Calculated properties

AlInNb₂O₈ (No. 3) by r2SCAN+D3(BJ)-ATM → mean electronic dielectric constant ε_∞ 4.740, static refractive index n(0) averaged over directions 2.177
AgTl₂TaO₄ (No. 8) by PBEsol → mean electronic dielectric constant ε_∞ 5.484, static refractive index n(0) averaged over directions 2.342
HfTiGe₂O₈ (No. 82) by r2SCAN+D3(BJ)-ATM → mean electronic dielectric constant ε_∞ 5.166, static refractive index n(0) averaged over directions 2.273, birefringence Δn (n_e − n_o) -0.092
InGa3Al2N6 (P-4m2) by HLE16 → mean electronic dielectric constant ε_∞ 4.961, static refractive index n(0) averaged over directions 2.227
RbKCdO₂ (No. 107) by AK13 → mean electronic dielectric constant ε_∞ 2.760, static refractive index n(0) averaged over directions 1.661
KAuI₂ (No. 12) by PBEsol → mean electronic dielectric constant ε_∞ 2.816, static refractive index n(0) averaged over directions 1.678
Cs₄SiCN₄ (No. 12) by PBEsol (remark: doubtful) → mean electronic dielectric constant ε_∞ 3.484, static refractive index n(0) averaged over directions 1.866
Ba3GeO5 (P-43m) by r2SCAN → mean electronic dielectric constant ε_∞ 3.428, static refractive index n(0) averaged over directions 1.851, birefringence Δn (n_e − n_o) 0.000 [experiment: Ba3GeO5 (tetragonal): refractive index = 1.91 (at 589 nm, greatest principal value)]
Rb₂K₃AuO₂Te (No. 25) by r2SCAN+D4 → mean electronic dielectric constant ε_∞ 3.175, static refractive index n(0) averaged over directions 1.782
half-Heusler ZrRhBi by PBEsol (remark: doubtful) → mean electronic dielectric constant ε_∞ 18.84, static refractive index n(0) averaged over directions 4.341
BeAg₂GeSe₄ (No. 82) by PBEsol (remark: doubtful) → mean electronic dielectric constant ε_∞ 10.54, static refractive index n(0) averaged over directions 3.246
NaAlSe₂ (No. 140) by PBEsol → mean electronic dielectric constant ε_∞ 5.891, static refractive index n(0) averaged over directions 2.427, birefringence Δn (n_e − n_o) 0.216
NaK3ZrSe4 (P-43m), on the lattice of NaAg3ZrSe4 by HLE16 → mean electronic dielectric constant ε_∞ 3.509, static refractive index n(0) averaged over directions 1.873, birefringence Δn (n_e − n_o) 0.000
HfTiSn₂C₄ (No. 156), (11-20) plane strained biaxially by -3%, remaining dimensions unchanged by PBEsol (remark: doubtful) → mean electronic dielectric constant ε_∞ 12.16, static refractive index n(0) averaged over directions 3.487
KNbO3 (P4mm), +2% uniaxial strain along [001], other dimensions held by HLE16 → mean electronic dielectric constant ε_∞ 5.268, static refractive index n(0) averaged over directions 2.295, birefringence Δn (n_e − n_o) -0.431 [experiment: unstrained KNbO3 (Amm2): electronic permittivity = 4.5 (single crystal, at 1060 nm, square of refractive index at 1.06 um), refractive index = 2.33 (at 633 nm); unstrained KNbO3 (orthorhombic, Amm2): size of the birefringence = 0.1789 (single crystal, at 532 nm)]
Ag₃AlGa₂O₆ (No. 12) by r2SCAN → mean electronic dielectric constant ε_∞ 5.476, static refractive index n(0) averaged over directions 2.340
LiLuS₂ (No. 166) by r2SCAN → mean electronic dielectric constant ε_∞ 5.407, static refractive index n(0) averaged over directions 2.325, birefringence Δn (n_e − n_o) -0.222
ScSnIO₆ (No. 149), biaxially strained by +2.4% in the (0001) plane by PBEsol (remark: doubtful) → mean electronic dielectric constant ε_∞ 6.179, static refractive index n(0) averaged over directions 2.486
LiHfIrPb (No. 216) by PBEsol (remark: doubtful) → mean electronic dielectric constant ε_∞ 18.77, static refractive index n(0) averaged over directions 4.332
Ba₃SrHf₂Se₄S₄ (No. 1) by PBEsol → mean electronic dielectric constant ε_∞ 5.305, static refractive index n(0) averaged over directions 2.303
RbKAgSb (Ama2) by r2SCAN+D4 → mean electronic dielectric constant ε_∞ 6.250, static refractive index n(0) averaged over directions 2.500
RbLiZnO2 (C2/m) by r2SCAN → mean electronic dielectric constant ε_∞ 3.310, static refractive index n(0) averaged over directions 1.819
Ba₂Sr₂CaO₅ (No. 8) by r2SCAN+D3(BJ) → mean electronic dielectric constant ε_∞ 3.724, static refractive index n(0) averaged over directions 1.930
Cd₂SnSe₄ (No. 121) by r2SCAN → mean electronic dielectric constant ε_∞ 6.316, static refractive index n(0) averaged over directions 2.513
AgAlSe2 (P63/mmc) by r2SCAN → mean electronic dielectric constant ε_∞ 7.040, static refractive index n(0) averaged over directions 2.653 [experiment: AgAlSe2 (chalcopyrite, I-42d): refractive index = 2.47]
ZnV2O6 (C2), +5.4% shear strain between [010] and [001] by EV93 → mean electronic dielectric constant ε_∞ 4.411, static refractive index n(0) averaged over directions 2.100
Pt2SnSiS2 (P21) by r2SCAN → mean electronic dielectric constant ε_∞ 15.34, static refractive index n(0) averaged over directions 3.917
K₂AcScSe₄ (No. 10) by PBEsol → mean electronic dielectric constant ε_∞ 5.920, static refractive index n(0) averaged over directions 2.433
Cs₃Au₂Cl (No. 123) by PBEsol → mean electronic dielectric constant ε_∞ 4.755, static refractive index n(0) averaged over directions 2.181, birefringence Δn (n_e − n_o) -0.140
CaCdAl₈O₁₄ (No. 5), ε_[010] = +0.75%, uniaxial by r2SCAN+D3(BJ) → mean electronic dielectric constant ε_∞ 2.778, static refractive index n(0) averaged over directions 1.667
CuNbO₃ (No. 12), biaxially strained by +0.8% in the (001) plane by PBEsol (remark: doubtful) → mean electronic dielectric constant ε_∞ 6.415, static refractive index n(0) averaged over directions 2.533
Li9BiSb2 (Immm) by PBEsol (remark: doubtful) → mean electronic dielectric constant ε_∞ 10.77, static refractive index n(0) averaged over directions 3.282